First-principles data

* reaction Ni(tmeda)Cl2* → Ni(CH3N(CH2)CH2CH2N(CH3)CH3)Cl2* + H* on Ni/Si-terminated NiSi(111) precovered with 2.6 H per nm², 1.54 nm² cell, tmeda: tetramethylethylenediamine: harmonic transition-state theory on optB88-vdW//rev-vdW-DF2 (remark: the same calculation in rev-vdW-DF2 missed its lab check on clean surfaces' barriers; an adsorbed state may be short-lived; only an estimate, as no saddle converged; may be too fast, as any rise to the separated fragments isn't counted) log10 kf(200 °C) in s⁻¹ -10.8, log10 kf(300 °C) in s⁻¹ -6.5, log10 kf(400 °C) in s⁻¹ -3.5
* reaction Ir(MeCp)(chd)* → Ir(cyclo[CH2CHCHCHCHCH])(MeCp)* + H* on Ir(211), chd: 1,3-cyclohexadiene: harmonic transition-state theory on rev-vdW-DF2 (remark: this method missed its lab check on barriers; an adsorbate's ring lies on the surface, and has nearly left its metal; DFT didn't follow the whole path) log10 kf(200 °C) in s⁻¹ 2.5, log10 kf(300 °C) in s⁻¹ 4.3, log10 kf(400 °C) in s⁻¹ 5.5
* decomposition of surface-bound Ni(PF3) to Ni* and PF3* on Al-terminated Ni2Al3 (10-11): harmonic transition-state theory on RPBE//rev-vdW-DF2 (remark: the barrier may be too low, as DFT didn't follow the whole path; an earlier saddle may be higher) log10 kf(200 °C) in s⁻¹ 3.1, log10 kf(300 °C) in s⁻¹ 4.9, log10 kf(400 °C) in s⁻¹ 6.1
* decomposition of surface-bound HCOO to surface-bound CO2 and hydrogen adatom on Pt(111): harmonic transition-state theory on RPBE//rev-vdW-DF2 log10 kf(200 °C) in s⁻¹ 2.8, log10 kf(300 °C) in s⁻¹ 4.6, log10 kf(400 °C) in s⁻¹ 5.9, common logarithm of the rate constant of the back reaction in s⁻¹ per site, at 300 °C and unit coverages -6.1
* the reaction N2O* → N2* + O* on Ru(0001) precovered with 9.8 CO per nm², 1.02 nm² cell: harmonic transition-state theory on rev-vdW-DF2 (remark: this method missed its lab check on clean surfaces' barriers) log10 kf(200 °C) in s⁻¹ 7.8, log10 kf(300 °C) in s⁻¹ 8.5, log10 kf(400 °C) in s⁻¹ 9.1, common logarithm of the rate constant of the back reaction in s⁻¹ per site, at 300 °C and unit coverages -14.8, log10 of the probability of reaction per impinging gas molecule at 300 °C, provided the layer does not block it -0.5
* the reaction CF2CCHCCF* → CCCHCCF2* + F* on Al/Cu-terminated θ-CuAl2(101): harmonic transition-state theory on RPBE//rev-vdW-DF2 (remark: the surface itself rearranges) log10 kf(200 °C) in s⁻¹ 5.3, log10 kf(300 °C) in s⁻¹ 6.7, log10 kf(400 °C) in s⁻¹ 7.7, common logarithm of the rate constant of the back reaction in s⁻¹ per site, at 300 °C and unit coverages -10.2, log10 of the fraction of gas-phase collisions with the surface that lead to reaction at 300 °C 0.0
* reaction Rh(EtCp)* + H* → Rh* + EtCpH* on Rh(100), EtCpH: 1-ethylcyclopentadiene: harmonic transition-state theory on optB88-vdW//rev-vdW-DF2 (remark: the same calculation in rev-vdW-DF2 missed its lab check on barriers; the path may rise further; only an estimate, as no saddle converged) log10 of the site-normalized forward rate constant in s⁻¹ at unit coverages, 200 °C -9.1, log10 of the site-normalized forward rate constant in s⁻¹ at unit coverages, 300 °C -5.6, log10 of the site-normalized forward rate constant in s⁻¹ at unit coverages, 400 °C -3.1, common logarithm of the rate constant of the back reaction in s⁻¹ per site, at 300 °C and unit coverages 0.0
* CHCC(ads) → CH(ads) + C2(ads) on η2-phase CuAl(001), Al/Cu-terminated, Miller indices referred to axes b < c < a: harmonic transition-state theory on rev-vdW-DF2 (remark: this method missed its lab check on barriers; the surface itself rearranges; a much lower path may exist) log10 kf(200 °C) in s⁻¹ -6.6, log10 kf(300 °C) in s⁻¹ -3.2, log10 kf(400 °C) in s⁻¹ -0.7, common logarithm of the rate constant of the back reaction in s⁻¹ per site, at 300 °C and unit coverages 0.7
* CH3CH2OH(ads) → CH3CH2O(ads) + H(ads) on Mo(110) at a PF3 precoverage of 3.6 nm⁻², 1.12 nm² surface supercell: harmonic transition-state theory on r²SCAN+rVV10//rev-vdW-DF2 (remark: the same calculation in rev-vdW-DF2 missed its lab check on clean surfaces' barriers) log10 kf(200 °C) in s⁻¹ 12.1, log10 kf(300 °C) in s⁻¹ 12.3, log10 kf(400 °C) in s⁻¹ 12.5, common logarithm of the rate constant of the back reaction in s⁻¹ per site, at 300 °C and unit coverages -2.3
* reaction SiH3N(CH3)2* → N(CH3)2* + SiH3* on Si-terminated C54-TiSi2(111) precovered with 3.9 (Cp) per nm², 1.82 nm² surface supercell: harmonic transition-state theory on r²SCAN+rVV10//rev-vdW-DF2 (remark: the same calculation in rev-vdW-DF2 missed its lab check on clean surfaces' barriers; it may split as it lands; the layer has a lower arrangement that the search missed; the surface itself rearranges; the layer rearranges into a higher form than its reference, and a lower one may exist; getting through the layer probably has a higher barrier; may be too fast, as any rise to the separated fragments isn't counted) log10 kf(200 °C) in s⁻¹ -1.5, log10 kf(300 °C) in s⁻¹ 0.4, log10 kf(400 °C) in s⁻¹ 1.8
* SiH3CH3(ads) → CH3(ads) + SiH3(ads) on Si-terminated MoSi2(112) (tetragonal phase) precovered with 4.0×10¹⁴ PF3 per cm², 1.24 nm² surface supercell: harmonic transition-state theory on r²SCAN+rVV10//rev-vdW-DF2 (remark: the same calculation in rev-vdW-DF2 missed its lab check on clean surfaces' barriers; the surface itself rearranges; the layer rearranges into a lower form than its reference; the layer has a lower arrangement that the search missed; counts from the reactant's rearranged layer; the top may be too high, as its layer is in a higher form than the reactant's; the search may have missed a lower arrangement of the layer; only an estimate, as no saddle converged) log10 kf(200 °C) in s⁻¹ -13.5, log10 kf(300 °C) in s⁻¹ -9.2, log10 kf(400 °C) in s⁻¹ -6.1
* the reaction AlH(CH3)2* → Al(CH3)2* + H* on Al/Sc-terminated Al3Sc(111) precovered with 4.3 N(CH3)2 per nm², 1.16 nm² cell: harmonic transition-state theory on r²SCAN+rVV10//rev-vdW-DF2 (remark: the same calculation in rev-vdW-DF2 missed its lab check on clean surfaces' barriers) log10 kf(200 °C) in s⁻¹ 11.7, log10 kf(300 °C) in s⁻¹ 11.9, log10 kf(400 °C) in s⁻¹ 12.0, common logarithm of the rate constant of the back reaction in s⁻¹ per site, at 300 °C and unit coverages 9.9
* SiH3N(CH3)2(ads) → N(CH3)2(ads) + SiH3(ads) on the Si-terminated (10-12) surface of NbSi2 at a CH3 precoverage of 7.8 nm⁻², 1.53 nm² surface supercell: harmonic transition-state theory on RPBE//rev-vdW-DF2 (remark: the surface itself rearranges; the saddle has no imaginary mode on a rigid slab; the layer rearranges into a higher form than its reference, and a lower one may exist; may include a further rebuilding of the surface; may be too fast, as any rise to the separated fragments isn't counted) log10 kf(200 °C) in s⁻¹ -19.6, log10 kf(300 °C) in s⁻¹ -14.6, log10 kf(400 °C) in s⁻¹ -11.1
* *CoI → *Co + *I on the mixed Co/Si-terminated CoSi2(110) surface: harmonic transition-state theory on r²SCAN+rVV10//rev-vdW-DF2 (remark: the same calculation in rev-vdW-DF2 missed its lab check on barriers) log10 kf(200 °C) in s⁻¹ 8.3, log10 kf(300 °C) in s⁻¹ 8.9, log10 kf(400 °C) in s⁻¹ 9.4, common logarithm of the rate constant of the back reaction in s⁻¹ per site, at 300 °C and unit coverages 6.7
* SiBr* + H* → HBr* + Si* on the silicon-terminated (110) surface of Mo5Si3: harmonic transition-state theory on rev-vdW-DF2 (remark: this method missed its lab check on barriers) log10 of the site-normalized forward rate constant in s⁻¹ at unit coverages, 200 °C -5.9, log10 of the site-normalized forward rate constant in s⁻¹ at unit coverages, 300 °C -2.5, log10 of the site-normalized forward rate constant in s⁻¹ at unit coverages, 400 °C -0.2, common logarithm of the rate constant of the back reaction in s⁻¹ per site, at 300 °C and unit coverages 11.5
* reaction Cu(hfac)2* + O* → Cu(hfac)* + CF3C(O)2CHC(CF3)O* on Cu(111), hfac: hexafluoroacetylacetonate: harmonic transition-state theory on optB88-vdW//rev-vdW-DF2 (remark: the same calculation in rev-vdW-DF2 missed its lab check on barriers; only an estimate, as no saddle converged) log10 of the site-normalized forward rate constant in s⁻¹ at unit coverages, 200 °C 4.5, log10 of the site-normalized forward rate constant in s⁻¹ at unit coverages, 300 °C 5.8, log10 of the site-normalized forward rate constant in s⁻¹ at unit coverages, 400 °C 6.7, common logarithm of the rate constant of the back reaction in s⁻¹ per site, at 300 °C and unit coverages 7.6
* the reaction Ru(acac)2(CO)2* → Ru(acac)(CO)2* + acac* on Al-terminated RuAl(100) precovered with 11.2 H per nm², 1.61 nm² cell, acac: acetylacetonate: harmonic transition-state theory on rev-vdW-DF2 (remark: this method missed its lab check on clean surfaces' barriers; the saddle is mainly another motion than the bond's breaking; may be too fast, as any rise to the separated fragments isn't counted) log10 kf(200 °C) in s⁻¹ 6.5, log10 kf(300 °C) in s⁻¹ 7.7, log10 kf(400 °C) in s⁻¹ 8.5
* reaction Zr(N(CH3)2)3(Cp)* + H* → Zr(N(CH3)2)3* + CpH* on Al-terminated D023-ZrAl3(110): harmonic transition-state theory on r²SCAN+rVV10//rev-vdW-DF2 (remark: the same calculation in rev-vdW-DF2 missed its lab check on barriers; a lower path, on which other bonds change too, may exist; a lower minimum lies just before the saddle) log10 of the site-normalized forward rate constant in s⁻¹ at unit coverages, 200 °C -2.0, log10 of the site-normalized forward rate constant in s⁻¹ at unit coverages, 300 °C 0.4, log10 of the site-normalized forward rate constant in s⁻¹ at unit coverages, 400 °C 2.2
* cleavage of SiH3Cl* into SiH3* + Cl* on a tetragonal WSi2(112) slab terminated by Si and pre-covered by 9.6 CO per nm², 1.24 nm² surface supercell: harmonic transition-state theory on rev-vdW-DF2 (remark: this method missed its lab check on clean surfaces' barriers; the surface itself rearranges; the layer rearranges into a lower form than its reference; an adsorbed state may be short-lived; the layer has a lower arrangement that the search missed; counts from the reactant's rearranged layer; the top may be too high, as its layer is in a higher form than the reactant's; the search may have missed a lower arrangement of the layer; may include a further rebuilding of the surface; the layer is metastable) log10 kf(200 °C) in s⁻¹ -3.0, log10 kf(300 °C) in s⁻¹ -0.5, log10 kf(400 °C) in s⁻¹ 1.3